Simulation summary

Formula & Space group & System & Method & Remark & Result \\
\hline
WO3 & P21/c & Ru at an interstitial site & DD-RSH-CAM & a lower state may be missing; a less sure level; this method missed its lab check on levels & spectral width of the emission at T = 300 K (e⁻ capture, initial q = +5) 0.61 eV \\
quartz-type GeO2 & - & Cd at the Ge position & DD-RSH-CAM & a charge may not be stable & spectral width of the emission at T = 300 K (e⁻ capture, initial q = 0) 0.79 eV \\
zircon-type HfSiO4 & - & Ir at the Si position & DFT-HSE06 & - & emission FWHM at 300 K for hole capture in charge state -1 0.65 eV \\
rutile MgF2 & P42/mnm & Ir at the Mg position & DFT-HSE06 & - & emission FWHM at 300 K for hole capture in charge state 0 0.97 eV \\
luzonite-type Ga0.75Al0.25As & - & C at the Al position, alloy with an ordered atomic arrangement & DFT-HSE06 & a charge may not be stable; this method missed its lab check on levels & emission FWHM at 300 K for hole capture in charge state 0 0.23 eV \\
stibnite Sb2S3 & - & C at the Sb position, Wyckoff position 4c, coordinated by 5 S at an average distance of 2.70 Å & DD-RSH-CAM & a charge may not be stable; this method missed its lab check on levels & emission FWHM at 300 K for hole capture in charge state -1 0.32 eV \\
YAl3N4 & Cm & Ba at the Y position, alloy with an ordered atomic arrangement & DFT-HSE06 & not checked against measurements & spectral width of the emission at T = 300 K (e⁻ capture, initial q = 0) 0.55 eV \\
ordered Mg0.25Zn0.75Se & P-43m & Ti at an interstitial site, alloy with an ordered atomic arrangement & DFT-HSE06 & a lower state may be missing; this method missed its lab check on levels & emission FWHM at 300 K for hole capture in charge state +1 0.29 eV \\
ordered Mg0.5Zn0.5Se & P-4m2 & Bi at the Mg position, alloy with an ordered atomic arrangement & DD-RSH-CAM & a lower state may be missing & emission FWHM at 300 K for hole capture in charge state 0 0.49 eV \\
ordered In0.25Al0.75P & P-43m & Zr at the Al position, alloy with an ordered atomic arrangement & DFT-HSE06 & this method missed its lab check on levels & emission FWHM at 300 K for hole capture in charge state 0 0.23 eV \\
cubic La2O3 & Ia-3 & Cu at an interstitial site & DFT-HSE06 & a lower state may be missing; the carriers may be the host's own; this method missed its lab check on levels & spectral width of the emission at T = 300 K (e⁻ capture, initial q = +2) 0.68 eV \\
ordered Mg0.75Cd0.25Te & P-43m & Hf at the Cd position, alloy with an ordered atomic arrangement & DD-RSH-CAM & - & spectral width of the emission at T = 300 K (e⁻ capture, initial q = +2) 0.28 eV \\
CdTe & - & Pd at the Cd position & DFT-HSE06 & - & spectral width of the emission at T = 300 K (e⁻ capture, initial q = 0) 0.24 eV \\